Computed values

Zr3S2Se2Te2 [P3m1] by rVV10 => E_f -1.3 eV/atom
In2GaAlP4 [Pm], -3% uniaxial strain along [010] by LDA => theoretical band gap 0.7 eV [measured: unstrained Al0.25Ga0.25In0.5P (alloy, F-43m): band gap 2.25 eV (disordered alloy, at direct-indirect crossover composition)]